| Formula | Symmetry | System | Method | Result |
|---|---|---|---|---|
| ScGa2Al3 | #123 | - | DFT-r2SCAN | calculated density 4.40 g cm⁻³; cohesion energy 3.73 eV/atom; total density of states (TDOS) at E_F 0.448 per eV per atom |
| YScAl | #139 | species: N2 O2 | DFT-r2SCAN | exothermicity of the N2 uptake reaction 9.56 eV per molecule; relative mass taken up as N2 in the first step 2.9 %; exothermicity of the O2 uptake reaction 13.24 eV per molecule; relative mass taken up as O2 in the first step 3.3 % |
| KBi2OS2Cl | P4/nmm | - | r2SCAN+rVV10 | calculated density 5.80 g cm⁻³; decomposition energy ΔE_d (compound minus competing phases) 49 meV atom⁻¹; cohesion energy 3.50 eV/atom |
| Ba3WO6 | #225 | - | r2SCANh | formation energy per atom -2.8 eV/atom |
| Ca5Sc2O8 | C2/m | - | DFT-r2SCAN | mean atomic volume 14 Å3/atom |
| (0001) RbNbTe2 surface | #194 | - | DFT-r2SCAN | surface energy γ 0.4 J/m² |
| Lu2W3O12 | #167 | - | DFT-HSE06 | calculated E_g^dir 6.26 eV; calculated band gap including spin-orbit coupling 6.20 eV |
| TiS2 | R-3m | - | HSE06+D3 | net magnetic moment μ 0.0 μB/atom |
| Ca2MgCdAs2Te | #160 | - | r2SCAN+rVV10 | calculated band gap 1.5 eV |
| (110) RhPdAuIn2 surface | #65 | - | DFT-r2SCAN | surface energy γ 1.2 J/m² |
| Ca12RhCu11As12 | P-62m | - | DFT-HSE06 | formation energy per atom -0.9 eV/atom |
| Co3Ge | #194 | - | DFT-r2SCAN | calculated density 9.18 g cm⁻³; cohesion energy 4.45 eV/atom; total density of states (TDOS) at E_F 0.864 per eV per atom |